Relaxed structures from a DFT study of B on Si's site at the Si core of the basal 90° Shockley partial in SiC (P63mc)

They can include metastable forms and reference structures, such as a clean host or a free molecule. Learned potentials proposed many of the starting structures, and made any amorphous part.

The host after the guest has left (448 C and 448 Si atoms), relaxed in r2SCAN:
896
Lattice="19.5304 -20.1947 -1.4829 17.7455 20.1947 1.5496 0 0 12.3107" pbc="T T T"
C 7.012 -2.979 -0.08
Si 5.334 -2.253 -0.087
C 19.103 -17.97 0.038
Si 20.901 -17.345 0.013
C 20.984 -15.451 0.022
Si 17.463 -14.801 0.043
Si 22.777 -14.827 0.014
C 17.499 -12.908 0.041
C 22.815 -12.921 0.028
Si 15.736 -12.276 0.048
Si 21.042 -12.286 0.032
Si 26.389 -12.314 0.043
C 10.429 -10.416 0.039
C 15.736 -10.396 0.048
C 21.052 -10.391 0.037
C 26.399 -10.396 0.042
Si 13.963 -9.779 0.049
Si 19.272 -9.76 0.042
Si 24.619 -9.747 0.035
C 8.648 -7.952 0.007
C 19.25 -7.863 0.045
C 24.615 -7.83 0.032
Si 10.42 -7.357 0.041
Si 21.022 -7.23 0.037
Si 26.399 -7.177 0.033
C 20.968 -5.339 0.032
C 26.384 -5.255 0.022
Si 6.935 -4.853 -0.028
Si 22.737 -4.692 0.017
C 22.62 -2.799 -0.008
Si 20.793 -2.187 0.015
Si 26.225 -2.074 -0.031
C 15.689 -15.425 0.057
C 13.941 -7.9 0.054
C 29.973 -7.824 0.056
Si 15.696 -7.258 0.054
C 10.412 -5.508 0.06
C 15.644 -5.375 0.063
C 31.813 -5.316 0.066
Si 12.139 -4.819 0.075
Si 17.392 -4.727 0.051
Si 28.18 -4.574 0.062
C 12.083 -2.933 0.113
C 17.277 -2.835 0.053
C 33.737 -2.811 0.07
C 28.17 -2.6 0.089
Si 10.32 -2.408 0.149
Si 15.481 -2.218 0.083
Si 31.968 -2.149 0.096
C 15.255 -0.333 0.105
Si 34.037 0.349 0.103
C 32.238 -0.263 0.165
Si 13.428 0.279 0.169
C 9.897 -0.575 0.447
Si 28.832 0.549 0.352
C 8.309 -0.559 1.105
Si 26.625 0.545 1.296
Si 7.891 -2.392 1.445
Si 4.759 0.293 1.393
Si 6.778 2.768 1.448
C 23.657 -15.471 1.549
Si 7.766 -7.351 1.54
C 7.779 -5.495 1.525
C 4.438 -2.875 1.465
C 25.351 -2.745 1.513
Si 2.714 -2.213 1.483
Si 23.487 -2.156 1.524
C 2.931 -0.318 1.459
C 23.218 -0.278 1.472
Si 21.418 0.339 1.528
C 4.938 2.184 1.453
C 26.429 2.391 1.53
Si 22.986 2.877 1.534
C 6.821 4.677 1.499
Si 10.43 10.439 1.543
Si 21.089 10.397 1.55
C 15.8 12.31 1.547
C 21.099 12.284 1.54
Si 17.584 12.932 1.543
Si 22.871 12.887 1.539
Si 12.242 12.975 1.546
C 17.645 14.825 1.535
C 22.909 14.764 1.522
Si 14.1 15.485 1.546
Si 19.436 15.452 1.523
C 19.555 17.349 1.502
Si 17.812 17.996 1.524
Si 18.245 -17.333 1.582
C 18.328 -15.441 1.579
Si 14.833 -14.777 1.596
Si 20.11 -14.812 1.565
C 14.857 -12.894 1.588
C 20.151 -12.913 1.571
C 25.489 -12.945 1.576
Si 13.092 -12.272 1.59
Si 18.383 -12.283 1.579
Si 23.713 -12.294 1.569
C 13.088 -10.406 1.587
C 18.388 -10.394 1.582
C 23.725 -10.389 1.574
Si 11.313 -9.807 1.58
Si 16.613 -9.765 1.587
Si 21.942 -9.754 1.575
Si 27.291 -9.746 1.582
C 11.302 -7.945 1.581
C 16.588 -7.875 1.591
C 21.928 -7.85 1.575
C 27.296 -7.818 1.576
Si 13.053 -7.298 1.593
Si 18.351 -7.242 1.585
Si 23.707 -7.209 1.569
Si 29.08 -7.17 1.593
C 13.019 -5.424 1.609
C 18.295 -5.355 1.587
C 23.665 -5.31 1.559
C 29.093 -5.235 1.599
Si 9.542 -4.918 1.601
Si 14.752 -4.752 1.606
Si 20.053 -4.713 1.571
Si 30.925 -4.659 1.606
Si 25.445 -4.645 1.551
C 14.651 -2.859 1.624
C 19.934 -2.821 1.56
C 31 -2.758 1.627
Si 18.125 -2.201 1.587
Si 34.67 -2.185 1.608
C 17.92 -0.316 1.588
C 34.881 -0.291 1.632
Si 16.107 0.309 1.63
Si 36.684 0.333 1.591
C 10.51 2.086 1.641
C 15.938 2.202 1.608
C 21.248 2.23 1.551
C 31.586 2.274 1.647
Si 12.304 2.77 1.628
Si 17.701 2.837 1.581
Si 33.36 2.882 1.621
Si 28.166 3.021 1.633
C 12.237 4.673 1.588
C 17.615 4.726 1.569
C 22.921 4.761 1.551
C 28.179 4.869 1.615
Si 8.627 5.288 1.558
Si 14.021 5.332 1.579
Si 19.379 5.365 1.558
Si 24.664 5.431 1.561
Si 29.948 5.451 1.614
C 8.636 7.22 1.551
C 13.992 7.24 1.564
C 19.339 7.258 1.556
C 24.643 7.301 1.569
C 29.954 7.32 1.602
Si 12.204 7.865 1.562
Si 17.559 7.88 1.558
Si 22.869 7.894 1.558
Si 28.18 7.921 1.596
C 12.206 9.779 1.551
C 17.55 9.771 1.552
C 22.856 9.766 1.554
Si 15.776 10.408 1.553
Si 26.397 10.38 1.568
C 9.558 -3.088 1.661
Si 12.867 -2.26 1.659
Si 29.209 -2.051 1.664
C 12.578 -0.377 1.738
Si 31.412 0.385 1.721
C 29.623 -0.195 1.853
Si 10.706 0.186 1.882
Si 7.492 0.207 2.756
C 5.62 -0.359 2.9
C 25.839 -0.22 2.88
Si 6.935 -4.853 3.05
C 7.012 -2.979 2.998
Si 5.334 -2.253 2.991
Si 26.225 -2.075 3.047
Si 2.073 0.321 3.011
Si 24.045 0.369 2.994
C 7.685 2.105 2.975
C 2.241 2.213 3.027
Si 4.056 2.827 3.003
Si 5.931 5.333 3.04
C 19.103 -17.97 3.116
Si 20.901 -17.345 3.09
C 20.984 -15.451 3.1
C 15.689 -15.425 3.134
Si 17.463 -14.801 3.12
Si 22.777 -14.827 3.092
C 17.499 -12.908 3.119
C 22.815 -12.921 3.106
Si 15.736 -12.276 3.126
Si 21.042 -12.286 3.11
Si 26.389 -12.314 3.12
C 10.429 -10.416 3.116
C 15.736 -10.396 3.126
C 21.052 -10.391 3.114
C 26.399 -10.395 3.119
Si 13.963 -9.779 3.127
Si 19.272 -9.76 3.12
Si 24.619 -9.747 3.113
C 8.648 -7.952 3.085
C 13.941 -7.9 3.131
C 19.25 -7.863 3.122
C 24.615 -7.83 3.109
C 29.973 -7.824 3.134
Si 10.42 -7.357 3.118
Si 15.696 -7.258 3.132
Si 21.022 -7.23 3.114
Si 26.399 -7.176 3.111
C 10.412 -5.508 3.138
C 15.644 -5.375 3.141
C 20.968 -5.339 3.109
C 26.384 -5.255 3.099
C 31.813 -5.316 3.144
Si 17.392 -4.727 3.129
Si 22.737 -4.692 3.095
Si 28.18 -4.574 3.139
C 17.277 -2.835 3.13
C 22.62 -2.799 3.07
C 33.737 -2.811 3.148
Si 20.792 -2.187 3.093
C 20.575 -0.303 3.078
Si 18.769 0.323 3.117
C 18.605 2.215 3.117
C 23.866 2.26 3.067
Si 9.545 2.693 3.134
Si 15.019 2.818 3.147
Si 20.356 2.851 3.095
Si 25.569 2.97 3.071
C 9.528 4.627 3.113
C 14.935 4.71 3.12
C 20.276 4.738 3.096
C 25.545 4.832 3.1
Si 11.32 5.297 3.12
Si 16.71 5.353 3.108
Si 22.03 5.382 3.092
Si 27.3 5.467 3.143
C 11.311 7.221 3.102
C 16.671 7.252 3.099
C 21.996 7.267 3.096
C 27.295 7.327 3.134
Si 9.531 7.866 3.09
Si 14.885 7.873 3.101
Si 20.22 7.883 3.094
Si 25.52 7.912 3.111
C 9.537 9.79 3.081
C 14.882 9.773 3.093
C 20.207 9.767 3.09
C 25.511 9.773 3.105
Si 13.105 10.417 3.09
Si 18.438 10.404 3.09
Si 23.737 10.386 3.093
C 13.127 12.329 3.086
C 18.457 12.3 3.082
C 23.739 12.259 3.082
Si 14.92 12.945 3.086
Si 20.234 12.918 3.077
C 14.976 14.841 3.084
C 20.29 14.808 3.064
Si 22.071 15.422 3.054
Si 16.779 15.466 3.074
C 16.896 17.363 3.068
Si 12.139 -4.819 3.152
C 12.083 -2.933 3.191
C 28.17 -2.6 3.167
Si 10.32 -2.408 3.227
Si 15.481 -2.218 3.16
Si 31.968 -2.15 3.174
C 15.255 -0.333 3.182
C 32.239 -0.263 3.243
Si 13.428 0.279 3.247
Si 34.037 0.349 3.181
C 13.245 2.171 3.176
C 34.205 2.239 3.158
C 29.007 2.395 3.192
Si 30.767 2.943 3.18
C 30.812 4.816 3.156
Si 28.832 0.549 3.428
C 9.897 -0.575 3.525
C 8.309 -0.559 4.182
Si 26.624 0.545 4.371
C 4.438 -2.875 4.543
Si 7.891 -2.392 4.522
C 2.931 -0.318 4.536
Si 4.759 0.293 4.471
C 4.938 2.184 4.531
Si 6.778 2.768 4.526
C 23.657 -15.471 4.626
Si 20.11 -14.812 4.643
C 20.151 -12.913 4.649
Si 23.713 -12.294 4.647
Si 7.767 -7.351 4.618
Si 23.707 -7.209 4.647
C 7.779 -5.495 4.602
C 23.665 -5.31 4.637
Si 20.053 -4.713 4.649
Si 25.445 -4.645 4.628
C 19.934 -2.821 4.638
C 25.351 -2.745 4.591
Si 2.714 -2.213 4.561
Si 23.486 -2.156 4.602
C 23.217 -0.279 4.55
Si 21.417 0.338 4.606
C 21.248 2.23 4.629
C 26.43 2.39 4.607
Si 22.986 2.877 4.612
C 6.821 4.677 4.577
C 17.615 4.726 4.646
C 22.921 4.761 4.629
Si 8.627 5.288 4.635
Si 19.379 5.365 4.636
Si 24.663 5.431 4.638
C 8.636 7.22 4.628
C 13.992 7.24 4.642
C 19.339 7.258 4.634
C 24.643 7.301 4.646
Si 12.204 7.865 4.639
Si 17.559 7.88 4.636
Si 22.869 7.894 4.636
C 12.206 9.779 4.629
C 17.55 9.771 4.63
C 22.856 9.766 4.632
Si 10.43 10.439 4.621
Si 15.776 10.408 4.63
Si 21.089 10.397 4.628
Si 26.397 10.38 4.645
C 15.8 12.31 4.625
C 21.099 12.284 4.618
Si 17.584 12.932 4.62
Si 22.871 12.887 4.617
Si 12.242 12.975 4.624
C 17.645 14.825 4.613
C 22.909 14.764 4.599
Si 14.1 15.485 4.624
Si 19.436 15.452 4.601
C 19.555 17.349 4.58
Si 17.812 17.996 4.602
C 18.007 19.892 4.603
Si 18.245 -17.333 4.66
C 18.328 -15.441 4.657
Si 14.833 -14.777 4.674
C 14.857 -12.894 4.666
C 25.489 -12.944 4.654
Si 13.092 -12.272 4.668
Si 18.383 -12.283 4.656
C 13.088 -10.406 4.665
C 18.388 -10.394 4.659
C 23.725 -10.389 4.651
Si 11.313 -9.807 4.657
Si 16.613 -9.765 4.664
Si 21.942 -9.754 4.653
Si 27.291 -9.746 4.66
C 11.302 -7.945 4.659
C 16.588 -7.875 4.669
C 21.928 -7.85 4.653
C 27.296 -7.818 4.654
Si 13.053 -7.298 4.671
Si 18.351 -7.242 4.663
Si 29.08 -7.17 4.671
C 13.019 -5.424 4.687
C 18.295 -5.355 4.664
C 29.093 -5.235 4.677
Si 9.542 -4.918 4.678
Si 14.752 -4.752 4.684
Si 30.925 -4.659 4.684
C 9.558 -3.088 4.739
C 14.651 -2.859 4.702
C 31 -2.758 4.704
Si 12.867 -2.26 4.737
Si 18.125 -2.201 4.664
Si 34.67 -2.185 4.686
Si 29.209 -2.05 4.741
C 17.92 -0.316 4.666
C 34.881 -0.291 4.71
Si 16.107 0.309 4.707
Si 36.684 0.333 4.668
C 10.51 2.086 4.718
C 15.938 2.202 4.686
C 31.586 2.275 4.725
Si 12.304 2.77 4.705
Si 17.701 2.837 4.659
Si 33.36 2.882 4.699
Si 28.166 3.021 4.71
C 12.237 4.673 4.665
C 28.179 4.869 4.692
Si 14.021 5.332 4.657
Si 29.948 5.451 4.692
C 29.954 7.32 4.68
Si 28.18 7.921 4.673
C 12.578 -0.377 4.816
Si 31.412 0.386 4.798
C 29.622 -0.194 4.93
Si 10.706 0.186 4.96
Si 7.492 0.207 5.834
C 5.62 -0.359 5.978
C 25.84 -0.22 5.957
Si 6.935 -4.853 6.128
C 7.012 -2.979 6.076
C 22.62 -2.799 6.147
Si 5.334 -2.253 6.068
Si 26.225 -2.074 6.125
Si 2.073 0.321 6.089
Si 24.046 0.37 6.072
C 7.685 2.105 6.052
C 2.241 2.213 6.104
C 23.866 2.26 6.144
Si 4.056 2.827 6.081
Si 25.569 2.97 6.148
Si 5.931 5.333 6.118
C 20.29 14.808 6.141
Si 22.071 15.422 6.131
C 16.896 17.363 6.145
C 19.103 -17.97 6.193
Si 20.901 -17.345 6.168
C 20.984 -15.451 6.178
C 15.689 -15.425 6.212
Si 17.463 -14.801 6.198
Si 22.777 -14.827 6.17
C 17.499 -12.908 6.196
C 22.815 -12.921 6.183
Si 15.736 -12.276 6.203
Si 21.042 -12.286 6.187
Si 26.389 -12.313 6.198
C 10.429 -10.416 6.194
C 15.736 -10.396 6.203
C 21.052 -10.391 6.192
C 26.399 -10.395 6.197
Si 13.963 -9.779 6.204
Si 19.272 -9.76 6.198
Si 24.619 -9.747 6.191
C 8.648 -7.952 6.163
C 13.941 -7.9 6.209
C 19.25 -7.863 6.2
C 24.615 -7.83 6.187
C 29.973 -7.824 6.211
Si 10.42 -7.357 6.196
Si 15.696 -7.258 6.21
Si 21.022 -7.23 6.192
Si 26.399 -7.177 6.189
C 10.412 -5.508 6.215
C 15.644 -5.375 6.219
C 20.968 -5.339 6.187
C 26.384 -5.255 6.177
C 31.813 -5.316 6.222
Si 12.139 -4.819 6.23
Si 17.392 -4.727 6.206
Si 22.737 -4.692 6.172
Si 28.18 -4.574 6.217
C 17.277 -2.835 6.208
C 33.737 -2.811 6.225
C 28.17 -2.6 6.245
Si 15.481 -2.218 6.238
Si 20.792 -2.187 6.17
C 20.575 -0.303 6.156
Si 18.769 0.323 6.195
C 18.605 2.215 6.195
C 34.205 2.239 6.235
Si 9.545 2.693 6.212
Si 15.019 2.818 6.224
Si 20.356 2.851 6.172
C 9.528 4.627 6.191
C 14.935 4.71 6.198
C 20.275 4.738 6.173
C 25.545 4.832 6.177
C 30.812 4.816 6.234
Si 11.32 5.297 6.198
Si 16.71 5.353 6.185
Si 22.03 5.382 6.169
Si 27.3 5.467 6.221
C 11.311 7.221 6.18
C 16.671 7.252 6.176
C 21.996 7.267 6.174
C 27.295 7.327 6.212
Si 9.531 7.866 6.168
Si 14.885 7.873 6.179
Si 20.22 7.883 6.172
Si 25.52 7.912 6.189
C 9.537 9.79 6.158
C 14.882 9.773 6.17
C 20.207 9.767 6.167
C 25.511 9.773 6.183
Si 13.105 10.417 6.168
Si 18.438 10.404 6.167
Si 23.737 10.386 6.171
C 13.127 12.329 6.163
C 18.457 12.3 6.16
C 23.739 12.259 6.159
Si 14.92 12.945 6.163
Si 20.234 12.918 6.155
C 14.976 14.841 6.161
Si 16.779 15.466 6.152
C 12.083 -2.933 6.269
Si 10.32 -2.408 6.305
Si 31.968 -2.149 6.252
C 15.255 -0.333 6.26
C 32.238 -0.263 6.321
Si 13.428 0.279 6.324
Si 34.037 0.349 6.258
C 13.245 2.171 6.253
C 29.007 2.395 6.269
Si 30.767 2.943 6.258
Si 28.832 0.549 6.506
C 9.897 -0.575 6.602
C 8.309 -0.559 7.26
Si 26.624 0.545 7.449
Si 4.759 0.293 7.548
C 4.438 -2.875 7.621
Si 7.891 -2.392 7.6
Si 2.714 -2.213 7.639
C 2.931 -0.318 7.614
C 23.217 -0.278 7.628
C 4.938 2.184 7.609
Si 6.778 2.768 7.603
Si 18.245 -17.333 7.737
C 23.657 -15.471 7.704
C 18.328 -15.441 7.734
Si 20.11 -14.812 7.721
C 14.857 -12.894 7.744
C 20.151 -12.913 7.726
C 25.489 -12.944 7.731
Si 13.092 -12.272 7.746
Si 18.383 -12.283 7.734
Si 23.713 -12.294 7.725
C 13.088 -10.406 7.742
C 18.388 -10.394 7.737
C 23.725 -10.389 7.729
Si 11.313 -9.807 7.735
Si 16.613 -9.765 7.742
Si 21.942 -9.754 7.731
Si 27.291 -9.746 7.738
C 11.302 -7.945 7.736
C 16.588 -7.875 7.747
C 21.928 -7.85 7.73
C 27.296 -7.818 7.731
Si 7.767 -7.351 7.696
Si 13.053 -7.298 7.749
Si 18.351 -7.242 7.741
Si 23.707 -7.209 7.725
Si 29.08 -7.17 7.749
C 7.779 -5.495 7.68
C 18.295 -5.355 7.742
C 23.665 -5.31 7.714
Si 20.053 -4.713 7.727
Si 25.445 -4.645 7.706
C 19.934 -2.821 7.715
C 25.351 -2.745 7.668
Si 18.125 -2.201 7.742
Si 23.486 -2.156 7.679
C 17.92 -0.316 7.744
Si 21.417 0.338 7.684
Si 36.684 0.333 7.746
C 21.248 2.23 7.706
C 26.429 2.39 7.685
Si 17.701 2.837 7.737
Si 22.986 2.877 7.69
C 6.821 4.677 7.654
C 12.237 4.673 7.743
C 17.615 4.726 7.724
C 22.921 4.761 7.706
Si 8.627 5.288 7.713
Si 14.021 5.332 7.734
Si 19.379 5.365 7.714
Si 24.663 5.431 7.716
C 8.636 7.22 7.706
C 13.992 7.24 7.72
C 19.339 7.258 7.711
C 24.643 7.301 7.724
Si 12.204 7.865 7.717
Si 17.559 7.88 7.714
Si 22.869 7.894 7.714
C 12.206 9.779 7.707
C 17.55 9.771 7.708
C 22.856 9.766 7.71
Si 10.43 10.44 7.698
Si 15.776 10.408 7.708
Si 21.089 10.397 7.705
Si 26.397 10.38 7.723
C 15.8 12.31 7.702
C 21.099 12.284 7.696
Si 17.584 12.932 7.698
Si 22.871 12.887 7.695
Si 12.242 12.975 7.701
C 17.645 14.825 7.69
C 22.909 14.764 7.677
Si 14.1 15.486 7.702
Si 19.436 15.452 7.678
C 19.555 17.349 7.658
Si 17.812 17.996 7.679
C 18.007 19.892 7.681
Si 14.833 -14.777 7.751
C 13.019 -5.424 7.765
C 29.093 -5.235 7.755
Si 9.542 -4.918 7.756
Si 14.752 -4.752 7.762
Si 30.925 -4.659 7.762
C 9.558 -3.088 7.816
C 14.651 -2.859 7.779
C 31 -2.758 7.782
Si 12.867 -2.26 7.814
Si 34.67 -2.185 7.763
Si 29.209 -2.05 7.819
C 34.881 -0.291 7.787
Si 16.107 0.309 7.785
C 10.51 2.086 7.796
C 15.938 2.202 7.763
C 31.586 2.275 7.802
Si 12.304 2.77 7.783
Si 33.36 2.882 7.777
Si 28.166 3.021 7.788
C 28.179 4.869 7.77
Si 29.948 5.451 7.77
C 29.954 7.32 7.757
Si 28.18 7.921 7.751
C 12.578 -0.377 7.893
Si 31.412 0.386 7.875
C 29.623 -0.194 8.008
Si 10.706 0.186 8.037
Si 7.492 0.207 8.912
C 25.839 -0.22 9.034
Si 5.334 -2.253 9.146
C 5.62 -0.359 9.056
Si 24.046 0.369 9.149
C 7.685 2.105 9.13
Si 20.901 -17.345 9.246
Si 22.777 -14.827 9.247
C 8.648 -7.952 9.24
Si 6.935 -4.853 9.205
Si 22.737 -4.692 9.25
C 7.012 -2.979 9.153
C 22.62 -2.799 9.225
Si 20.793 -2.187 9.248
Si 26.225 -2.075 9.202
C 20.576 -0.303 9.234
Si 2.073 0.321 9.166
C 2.241 2.213 9.182
C 23.866 2.26 9.222
Si 4.056 2.827 9.158
Si 20.356 2.851 9.25
Si 25.569 2.971 9.226
Si 5.931 5.333 9.196
Si 22.031 5.382 9.247
Si 9.531 7.866 9.245
Si 20.22 7.883 9.25
C 9.537 9.79 9.236
C 14.882 9.773 9.248
C 20.207 9.767 9.245
Si 13.105 10.417 9.245
Si 18.438 10.404 9.245
Si 23.737 10.386 9.249
C 13.127 12.329 9.241
C 18.457 12.3 9.238
C 23.739 12.259 9.237
Si 14.92 12.945 9.241
Si 20.234 12.918 9.233
C 14.976 14.841 9.239
C 20.29 14.808 9.219
Si 22.071 15.422 9.209
Si 16.779 15.466 9.229
C 16.896 17.363 9.223
C 19.103 -17.97 9.271
C 20.984 -15.451 9.256
C 15.689 -15.425 9.29
Si 17.463 -14.801 9.276
C 17.499 -12.908 9.274
C 22.815 -12.921 9.261
Si 15.736 -12.276 9.281
Si 21.042 -12.286 9.265
Si 26.389 -12.314 9.276
C 10.429 -10.416 9.272
C 15.736 -10.396 9.281
C 21.052 -10.391 9.27
C 26.399 -10.396 9.275
Si 13.963 -9.779 9.282
Si 19.272 -9.76 9.275
Si 24.619 -9.747 9.268
C 13.941 -7.9 9.287
C 19.25 -7.863 9.278
C 24.615 -7.83 9.265
C 29.973 -7.824 9.289
Si 10.42 -7.357 9.274
Si 15.696 -7.258 9.287
Si 21.022 -7.23 9.27
Si 26.399 -7.176 9.266
C 10.412 -5.508 9.293
C 15.644 -5.375 9.296
C 20.968 -5.339 9.265
C 26.384 -5.255 9.255
C 31.813 -5.316 9.299
Si 12.139 -4.819 9.308
Si 17.392 -4.727 9.284
Si 28.18 -4.574 9.295
C 12.083 -2.933 9.346
C 17.277 -2.835 9.286
C 33.737 -2.811 9.303
C 28.17 -2.6 9.322
Si 15.481 -2.218 9.316
Si 31.968 -2.15 9.329
C 15.255 -0.333 9.338
Si 18.77 0.323 9.273
Si 34.037 0.349 9.336
C 13.245 2.171 9.331
C 18.605 2.215 9.272
C 34.205 2.239 9.313
C 29.008 2.395 9.347
Si 9.545 2.693 9.29
Si 15.019 2.818 9.302
Si 30.767 2.943 9.336
C 9.528 4.627 9.268
C 14.935 4.71 9.275
C 20.276 4.738 9.251
C 25.545 4.832 9.255
C 30.812 4.816 9.311
Si 11.32 5.297 9.275
Si 16.71 5.353 9.263
Si 27.3 5.467 9.298
C 11.311 7.221 9.258
C 16.671 7.252 9.254
C 21.996 7.267 9.251
C 27.295 7.327 9.29
Si 14.885 7.873 9.256
Si 25.52 7.912 9.266
C 25.511 9.773 9.26
Si 10.32 -2.408 9.382
C 32.238 -0.263 9.398
Si 13.428 0.279 9.402
Si 28.832 0.549 9.583
C 9.897 -0.575 9.68
C 8.309 -0.559 10.338
Si 26.624 0.545 10.525
Si 4.759 0.293 10.626
C 4.438 -2.875 10.698
C 25.352 -2.745 10.746
Si 7.891 -2.392 10.678
Si 2.714 -2.213 10.716
C 2.931 -0.318 10.692
C 23.218 -0.278 10.706
C 4.938 2.184 10.686
Si 6.778 2.768 10.681
C 6.821 4.677 10.732
C 19.555 17.349 10.735
Si 18.245 -17.333 10.815
C 23.657 -15.471 10.782
C 18.328 -15.441 10.812
Si 14.833 -14.777 10.829
Si 20.11 -14.812 10.798
C 14.857 -12.894 10.821
C 20.151 -12.913 10.804
C 25.489 -12.945 10.809
Si 13.092 -12.272 10.823
Si 18.383 -12.283 10.812
Si 23.713 -12.294 10.802
C 13.088 -10.406 10.82
C 18.388 -10.394 10.815
C 23.725 -10.389 10.806
Si 11.313 -9.807 10.813
Si 16.613 -9.765 10.82
Si 21.942 -9.754 10.808
Si 27.291 -9.746 10.815
C 11.302 -7.945 10.814
C 16.588 -7.875 10.824
C 21.928 -7.85 10.808
C 27.296 -7.818 10.809
Si 7.767 -7.351 10.773
Si 13.053 -7.298 10.826
Si 18.351 -7.242 10.818
Si 23.707 -7.209 10.802
Si 29.08 -7.17 10.826
C 7.779 -5.495 10.758
C 13.019 -5.424 10.842
C 18.295 -5.355 10.82
C 23.665 -5.31 10.792
C 29.093 -5.235 10.832
Si 9.542 -4.918 10.833
Si 14.752 -4.752 10.839
Si 20.053 -4.713 10.804
Si 30.925 -4.659 10.839
Si 25.445 -4.645 10.784
C 19.934 -2.821 10.793
Si 18.125 -2.201 10.82
Si 23.487 -2.156 10.757
Si 34.67 -2.185 10.841
C 17.92 -0.316 10.821
Si 21.418 0.339 10.762
Si 36.684 0.333 10.824
C 15.938 2.202 10.841
C 21.249 2.23 10.784
C 26.429 2.39 10.762
Si 17.701 2.837 10.814
Si 22.986 2.877 10.767
C 12.237 4.673 10.821
C 17.615 4.726 10.802
C 22.921 4.761 10.784
C 28.179 4.869 10.848
Si 8.627 5.288 10.791
Si 14.021 5.332 10.812
Si 19.379 5.365 10.791
Si 24.664 5.431 10.794
Si 29.948 5.451 10.847
C 8.636 7.22 10.784
C 13.992 7.24 10.797
C 19.339 7.258 10.789
C 24.643 7.301 10.802
C 29.954 7.32 10.835
Si 12.204 7.865 10.795
Si 17.559 7.88 10.791
Si 22.869 7.894 10.791
Si 28.18 7.921 10.828
C 12.206 9.779 10.784
C 17.55 9.771 10.785
C 22.856 9.766 10.787
Si 10.43 10.439 10.776
Si 15.776 10.408 10.786
Si 21.089 10.397 10.783
Si 26.397 10.38 10.801
C 15.8 12.31 10.78
C 21.1 12.284 10.773
Si 17.584 12.932 10.776
Si 22.871 12.887 10.772
Si 12.242 12.975 10.779
C 17.645 14.825 10.768
C 22.909 14.764 10.755
Si 14.1 15.486 10.779
Si 19.436 15.452 10.756
Si 17.812 17.996 10.757
C 18.007 19.892 10.759
C 9.558 -3.088 10.894
C 14.651 -2.859 10.857
C 30.999 -2.758 10.86
Si 12.867 -2.26 10.892
Si 29.209 -2.05 10.897
C 34.881 -0.291 10.865
Si 16.107 0.309 10.863
C 10.509 2.086 10.874
C 31.586 2.275 10.88
Si 12.304 2.77 10.861
Si 33.36 2.882 10.854
Si 28.166 3.021 10.866
C 12.578 -0.377 10.971
Si 31.412 0.386 10.953
C 29.622 -0.194 11.085
Si 10.706 0.186 11.115
Si 7.492 0.207 11.989
C 5.62 -0.359 12.133
C 25.842 -0.219 12.112
Si 2.073 0.321 12.244
Si 24.047 0.37 12.227
C 7.685 2.105 12.208
Si 4.056 2.827 12.236
C 20.575 -0.303 12.311
C 2.241 2.213 12.26
C 23.866 2.26 12.3
Si 20.356 2.851 12.328
Si 25.569 2.97 12.304
C 9.528 4.627 12.346
C 20.276 4.738 12.329
C 25.545 4.832 12.333
Si 5.931 5.333 12.273
Si 16.71 5.353 12.341
Si 22.031 5.382 12.325
C 11.311 7.221 12.335
C 16.671 7.252 12.332
C 21.996 7.267 12.329
Si 9.531 7.866 12.323
Si 14.885 7.873 12.334
Si 20.22 7.883 12.327
Si 25.52 7.912 12.344
C 9.537 9.79 12.314
C 14.882 9.773 12.326
C 20.207 9.767 12.323
C 25.511 9.773 12.338
Si 13.105 10.417 12.323
Si 18.438 10.404 12.323
Si 23.737 10.386 12.326
C 13.127 12.329 12.319
C 18.457 12.3 12.315
C 23.739 12.259 12.315
Si 14.92 12.945 12.319
Si 20.234 12.918 12.31
C 14.976 14.841 12.317
C 20.29 14.808 12.297
Si 22.071 15.422 12.287
Si 16.779 15.466 12.307
C 16.896 17.363 12.301
Si 18.769 0.323 12.35
C 13.245 2.171 12.409
C 18.605 2.215 12.35
C 34.205 2.239 12.391
C 29.007 2.396 12.425
Si 9.545 2.693 12.367
Si 15.019 2.818 12.38
Si 30.767 2.943 12.414
C 14.935 4.71 12.353
C 30.812 4.816 12.389
Si 11.32 5.297 12.353
Si 27.3 5.467 12.376
C 27.295 7.327 12.367
C 18.007 19.892 13.836
